DFT results

According to r²SCAN, the Mössbauer hyperfine parameters of 193Ir in monoclinic AcBa2IrO6 in C2/m, #12 has an isomer shift at Ir nuclei with respect to a metallic Ir absorber of -0.02 mm/s.

According to r2SCAN+rVV10, hexagonal CsCuP2Rb4 in P6_3/mmc, #194 has a basal-plane hole effective mass of 3.4 m_0 and a hole effective mass along the c axis of 2.4 m_0.